SevenNet-0 (machine-learned potential) predicts that CaPd2Ge2 [#139] has an enthalpy of formation of -0.72 eV atom⁻¹.